First-principles data

formula & symmetry & case & method & remark & result & experimental value \\
\hline
SrCa2YPd & P4/mmm & - & WC & - & electronic density of states near the Fermi level (within about 0.4 eV) 0.858 states/eV per atom & - \\
Sr2PdNiAs4 & Amm2 & (110) surface, 7.8 Å film & r2SCAN & - & electronic density of states near the Fermi level (within about 0.2 eV) 0.472 states/eV per atom & - \\
PdAuO2 & P63/mmc & Ga substituting for Au, 1 in 8 & PBEsol+DMFT & - & max. long-lived d moment (PM state) 1.091 Bohr magnetons; maximum instantaneous local moment of a d shell 1.450 Bohr magnetons & - \\
YScTe & P4/nmm, no. 129 & (100) surface, 10.5-Å-thick slab & r2SCAN & - & surface energy 0.9 J m-2 & - \\
TiIrAl2 & I-4m2, no. 119 & (100) surface, 7.8-Å-thick slab & PBEsol & - & E_vac − EF 4.3 eV & - \\
Ti4GaAlN2 & P-6m2 & - & PBEsol & - & heat of formation -1.3 eV per atom & - \\
Sr2CuO2ClBr & I4mm & - & HSE06 & doubtful: it includes the strain energy of another functional's geometry & heat of formation -2.1 eV per atom & - \\
LaW2Si2C & P4/mmm, no. 123 & substitutional aluminum impurity at the silicon site, substituted fraction x = 1/8 & PBEsol & - & electronic density of states near the Fermi level (within about 0.4 eV) 0.456 states/eV per atom & - \\
K2ScSbTe4 & P2/m, no. 10 & neutral scandium-on-antimony antisite defect, 32-atom supercell & HSE06 & - & calculated largest Eg near the Fermi energy 1.984 eV; calculated gap between the highest occupied and lowest unoccupied levels 1.984 eV & - \\
pyrite-type platinum dioxide & - & - & SevenNet-l3i5 (machine-learned potential) & - & heat of formation -0.4 eV per atom & PtO2 (phase not stated): formation enthalpy -134 kJ/mol (298 K) \\
TaNb7N5 & Amm2, no. 38 & neutral niobium vacancy (site 1 of 4), 26-atom supercell & BEEF-vdW & - & electronic density of states near the Fermi level (within about 0.4 eV) 0.529 states/eV per atom & - \\
NbTe4 & P4/mcc & (100) surface, 6.5 Å film & HSE06 & - & calculated band gap Eg 0.0 eV & bulk NbTe4 (P4/mcc): band gap 0 eV (metallic, no gap) \\
PdAu2Al6 & Immm, no. 71 & (001) surface, 6.3-Å-thick slab & HSE06 & - & calculated band gap Eg 0.0 eV & - \\
ordered MoSe0.5Te1.5 & P1, no. 1 & - & r2SCAN+rVV10 & - & calculated largest Eg near the Fermi energy 0.843 eV; calculated gap between the highest occupied and lowest unoccupied levels 0.843 eV & - \\
ordered InP0.25As0.75 & Cm, no. 8 & - & HSE06 & - & calculated band gap Eg 0.6 eV & - \\
CaLa2Pd & - & (100) film, about 11 Å thick (on the ordered crystal's own axes), with Ba for the outermost Ca & HSE06 & - & E_vac − EF 2.5 eV & - \\